amorphous As2Se3, one NH3 molecule, at one cell's lowest site, centred 2.2 Å from the nearest atom of the undisturbed glass, closest contact N to As 2.38 Å
functional: rev-vdW-DF2 on r²SCAN+rVV10 geometries
remark: not checked against measurements; a learned potential made the glass; counted from a lower form of the glass
insertion energy (from the gas phase, negative when bound): -0.57 eV

RuTi (Pm-3m), Nb on Ru's site
functional: PBEsol on r²SCAN geometries
remark: not checked against measurements
Nb impurity formation energy, referenced to bulk Nb and bulk Ru: 1.52 eV

titanium disilicide (TiSi2) (#63), I bound to the Ti vacancy, I with 10 Si and 3 Ti neighbors, one Si having left its site to become an antisite on the Ti sublattice, including vacancy formation, I from HI with H2 as by-product, Ti chemical potential from pure Ti
functional: RPBE on rescaled r²SCAN geometries
remark: not checked against measurements
solution energy without ZPE correction: 7.97 eV
E_sol incl. r2SCAN ZPE: 8.00 eV

one Ca interstitial in phosphorus-doped silica glass with one P per eight Si, in charge state +2, EF = (E_VBM + E_CBM)/2, averaged over the most favourable site per cell
functional: PBEsol on r²SCAN geometries
remark: not checked against measurements; the glass is a bond-switching model
E_sol (ref. bulk Ca): -2.28 eV
solution energy relative to a free Ca atom: -4.39 eV

ruthenium monosilicide (RuSi) (#221), Pt_Si
functional: PBEsol on r²SCAN geometries
remark: not checked against measurements
Pt impurity formation energy, referenced to bulk Pt and bulk Si: 2.45 eV

trinickel silicide (Ni3Si) (#221), In_Si, chemical potentials bounded by the elemental phases or spontaneous vacancy formation, competing compounds not considered
functional: DFT (r2SCAN)
remark: not checked against measurements
heat of solution of bulk indium at the Ni-rich limit: 0.27 eV
heat of solution of bulk indium at the Si-rich limit: 2.01 eV

an extra Zr atom in amorphous Mo2C, relaxed from the largest voids, mean over sites
functional: PBEsol on r²SCAN geometries
remark: not checked against measurements; a learned potential made the glass
E_sol (ref. bulk Zr): 0.05 eV

AlOs (#221), I bound to the Al vacancy, I adjacent to 8 Os and 6 Al, including the cost of creating the Al vacancy, relative to gas-phase I2 and pure aluminum
functional: DFT (r2SCAN)
remark: not checked against measurements
solution energy without ZPE correction: 4.86 eV
E_sol (with ZPE): 4.89 eV

an extra Y atom in amorphous sp²-bonded BN, charge +3, Fermi level at mid-gap, mean over cells' lowest sites
functional: HSE06 on r²SCAN geometries
remark: not checked against measurements; the glass is a bond-switching model; the glass settled further in some cells
solution energy relative to a free Y atom: -4.98 eV

interstitially incorporated Fe in amorphous HfO2, in charge state +1, EF = (E_VBM + E_CBM)/2, averaged over the most favourable site per cell
functional: r²SCAN+rVV10 on r²SCAN geometries
remark: not checked against measurements; a learned potential made the glass; the glass settled further in some cells
E_sol (ref. bulk Fe): 0.98 eV
solution energy relative to a free Fe atom: -3.91 eV

interstitially incorporated Ni in amorphous MgAl2O4, q = 0, average of the lowest-energy sites of the cells
functional: HSE06 on r²SCAN geometries
remark: not checked against measurements; a learned potential made the glass; an electronic state is unsure
solution energy relative to a free Ni atom: -1.24 eV

tungsten mononitride (WN) (#221), Ar bound to the N vacancy, 4 W and 8 N around Ar, counting the energy to form the vacancy, Ar dissolved from its own gas, removed N placed in a pure N reservoir
functional: RPBE on rescaled r²SCAN geometries
remark: not checked against measurements
solution energy without ZPE correction: 8.51 eV
E_sol incl. r2SCAN ZPE: 8.56 eV

molybdenum phosphide (MoP) (#187), Be_i
functional: optB86b-vdW on r²SCAN geometries
remark: not checked against measurements
dissolution energy of Be, referenced to bulk Be: 1.27 eV

zirconium carbide (ZrC) (#225), Re_Zr
functional: DFT (r2SCAN)
remark: not checked against measurements
Re impurity formation energy, referenced to bulk Re and bulk Zr: 3.23 eV

Ta2AlC (P63/mmc), In on Al's site
functional: optB86b-vdW on r²SCAN geometries
remark: not checked against measurements
In impurity formation energy, referenced to bulk In and bulk Al: 0.75 eV

an extra Ir atom in amorphous GeSe, charge +1, Fermi level at mid-gap, mean over cells' lowest sites
functional: PBEsol on r²SCAN geometries
remark: not checked against measurements; a learned potential made the glass
E_sol (ref. bulk Ir): -0.73 eV
solution energy relative to a free Ir atom: -9.11 eV

Ti2AlC (P63/mmc), K on Ti's site
functional: optB86b-vdW on r²SCAN geometries
remark: not checked against measurements
K impurity formation energy, referenced to bulk K and bulk Ti: 6.08 eV

nickel monosilicide (NiSi) (#62), vanadium substituting for Ni
functional: DFT (r2SCAN)
remark: not checked against measurements
V impurity formation energy, referenced to bulk V and bulk Ni: 1.19 eV

amorphous SiO2 of ordinary density, built by bond switching, one NO molecule, at one cell's lowest site, centred 3.1 Å from the nearest atom of the undisturbed glass, closest contact O to O 2.92 Å
functional: rev-vdW-DF2 on r²SCAN+rVV10 geometries
remark: not checked against measurements; the glass is a bond-switching model; the search can miss sites where the gas takes an electron or reacts
insertion energy (from the gas phase, negative when bound): -0.29 eV

interstitially incorporated Rh in amorphous GeSe2, in charge state -1, EF = (E_VBM + E_CBM)/2, averaged over the most favourable site per cell
functional: DFT (r2SCAN)
remark: not checked against measurements; a learned potential made the glass; the guest binds to a flaw of the glass in some cells
E_sol (ref. bulk Rh): -0.65 eV
solution energy relative to a free Rh atom: -6.06 eV

Al3Ni2 (#164), Ti_Al, most favorable crystallographically distinct site, rich conditions limited only by the pure elements or spontaneous vacancies, no other intermetallics or compounds included
functional: PBEsol on r²SCAN geometries
remark: not checked against measurements
heat of solution of bulk titanium at the Ni-rich limit: -0.34 eV
heat of solution of bulk titanium at the Al-rich limit: 0.69 eV

an extra Rh atom in amorphous ZrSiO4, charge 0, mean over cells' lowest sites
functional: r²SCAN+rVV10 on r²SCAN geometries
remark: not checked against measurements; a learned potential made the glass
E_sol (ref. bulk Rh): 2.39 eV
solution energy relative to a free Rh atom: -3.39 eV

rhodium silicide (RhSi) (#62), La_Rh, chemical potentials bounded by the elemental phases or spontaneous vacancy formation, competing compounds not considered
functional: PBEsol on r²SCAN geometries
remark: not checked against measurements
heat of solution of bulk lanthanum at the Rh-rich limit: 3.52 eV
heat of solution of bulk lanthanum at the Si-rich limit: 1.75 eV

interstitially incorporated Mg in amorphous Na2Si2O5, q = 0, average of the lowest-energy sites of the cells
functional: PBEsol on r²SCAN geometries
remark: not checked against measurements; a learned potential made the glass
E_sol (ref. bulk Mg): -0.04 eV
solution energy relative to a free Mg atom: -1.76 eV

interstitially incorporated Ga in amorphous Ti37Al27C36, initial guess: largest voids, structure relaxed, mean across sites
functional: PBEsol on r²SCAN geometries
remark: not checked against measurements; a learned potential made the glass; an estimate, as the glass settled further at some sites
E_sol (ref. bulk Ga): 0.30 eV

iridium monosilicide (IrSi) (#62), Na_Ir
functional: PBEsol on r²SCAN geometries
remark: not checked against measurements
Na impurity formation energy, referenced to bulk Na and bulk Ir: 2.45 eV

interstitially incorporated Ir in amorphous La2Hf2O7, in charge state -1, EF = (E_VBM + E_CBM)/2, averaged over the most favourable site per cell
functional: DFT (r2SCAN)
remark: not checked against measurements; a learned potential made the glass
E_sol (ref. bulk Ir): 3.23 eV
solution energy relative to a free Ir atom: -3.87 eV

Ta4N5 (#87), Os_i
functional: RPBE on r²SCAN geometries
remark: not checked against measurements
dissolution energy of Os, referenced to bulk Os: 4.96 eV

amorphous phase of Nb2O5, one H2O molecule, min.-energy site, 1 cell, d(center–nearest atom) = 1.66 Å in pristine glass, min. contact d(H···O) = 1.54 Å
functional: r²SCAN+rVV10
remark: not checked against measurements; a learned potential made the glass; bonds of the glass change; for the intact gas, which may also react with the glass; counted from a lower form of the glass
insertion energy (from the gas phase, negative when bound): -1.14 eV
zero-point correction to the dissolution energy: 0.11 eV

Nb (Im-3m), interstitial Li
functional: RPBE on r²SCAN geometries
remark: not checked against measurements
dissolution energy of Li, referenced to bulk Li: 3.40 eV

zirconium nitride (ZrN) (#225), Ge_N
functional: optB86b-vdW on r²SCAN geometries
remark: not checked against measurements
defect formation energy of dissolved Ge, chemical potentials set by bulk Ge and N2: 6.05 eV

interstitially incorporated Ag in amorphous Al3O3N, q = 0, average of the lowest-energy sites of the cells
functional: r²SCAN+rVV10 on r²SCAN geometries
remark: not checked against measurements; a learned potential made the glass
E_sol (ref. bulk Ag): 2.82 eV
solution energy relative to a free Ag atom: -0.35 eV